the reaction H<sub>3</sub>PO<sub>4</sub> + Al(OH)<sub>2</sub>(AsH<sub>2</sub>)(H<sub>2</sub>O) → P(O)(OH)<sub>2</sub>(OAl(OH)<sub>2</sub>(H<sub>2</sub>O)) + AsH<sub>3</sub> in aqueous solution (1 molar in pure water, molecules treated as undissociated, explicit solvent omitted) was studied in LC-ωPBE-D3(BJ)/SMD//B3LYP-D4 (remark: checked against only a few measurements), where its Δ<sub>r</sub>G(25 °C) equals -118.6 kJ mol⁻¹.
Within r²SCAN-D4/SMD//B3LYP-D4, the aqueous-solution reaction H<sub>3</sub>PO<sub>4</sub> + In(OH)<sub>2</sub>(OInF<sub>2</sub>(H<sub>2</sub>O))(H<sub>2</sub>O) ⇌ P(O)(OH)<sub>2</sub>(OInF<sub>2</sub>(H<sub>2</sub>O)) + In(OH)<sub>3</sub>(H<sub>2</sub>O), read left to right (1 molar in pure water, molecules treated as undissociated, explicit solvent omitted) (remark: checked against only a few measurements) is found to have a Δ<sub>r</sub>G(25 °C) of 8.1 kJ mol⁻¹.
Within r²SCAN-D4/SMD//B3LYP-D4, the aqueous reaction H3PO4 + Sc(OH)2(NHScCl2(H2O))(H2O) → ScCl2(OP(O)(OH)2)(H2O) + Sc(OH)2(NH2)(H2O) (undissociated molecules at 1 mol/L in pure water, no explicit solvent) (remark: checked against only a few measurements) is found to have a Δ<sub>r</sub>G(25 °C) of -75.3 kJ mol⁻¹.
the solution-phase reaction SiHF<sub>3</sub> + NH<sub>2</sub>OH → SiF<sub>3</sub>(ONH<sub>2</sub>) + H<sub>2</sub> (solvent: water) (1 molar in pure water, molecules treated as undissociated, explicit solvent omitted) was studied in ωB97M-V/C-PCM//B3LYP-D4 (remark: checked against only a few measurements), where its Δ<sub>r</sub>G(25 °C) equals -72.3 kJ mol⁻¹.
Within PBE0-D3(BJ)/SMD//B3LYP-D4, the solution-phase reaction H<sub>2</sub>O<sub>2</sub> + Zn(OH)(SeH)(H<sub>2</sub>O)<sub>2</sub> → H<sub>2</sub>O + Zn(OH)(OSeH)(H<sub>2</sub>O)<sub>2</sub> (solvent: water) (1 molar in pure water, molecules treated as undissociated, explicit solvent omitted) (remark: checked against only a few measurements) is found to have a Δ<sub>r</sub>G(25 °C) of -144.6 kJ mol⁻¹.
the solution-phase reaction CH<sub>3</sub>C(O)OOH + SiH<sub>3</sub>(NH<sub>2</sub>) → CH<sub>3</sub>COOH + SiH<sub>2</sub>(OH)(NH<sub>2</sub>) (solvent: water) (1 molar in pure water, molecules treated as undissociated, explicit solvent omitted) was studied in DLPNO-CCSD(T)/CBS//B3LYP-D4 plus ωB97M-V/SMD solvation (remark: checked against only a few measurements), where its Δ<sub>r</sub>G(25 °C) equals -451.5 kJ mol⁻¹.
Within ωB97M-V/C-PCM//B3LYP-D4, the solution-phase reaction HF + SiH<sub>2</sub>(OH)(GeH<sub>3</sub>) → SiHF(OH)(GeH<sub>3</sub>) + H<sub>2</sub> (solvent: water) (1 molar in pure water, molecules treated as undissociated, explicit solvent omitted) (remark: checked against only a few measurements) is found to have a Δ<sub>r</sub>G(25 °C) of -117.8 kJ mol⁻¹.
the aqueous reaction NH2OH + SiF2(OH)(CH2SiH3) → SiH3(CH3) + SiF2(OH)(ONH2) (undissociated molecules at 1 mol/L in pure water, no explicit solvent) was studied in DLPNO-CCSD(T)/CBS//B3LYP-D4 plus ωB97M-V/SMD solvation (remark: checked against only a few measurements), where its Δ<sub>r</sub>G(25 °C) equals -73.0 kJ mol⁻¹.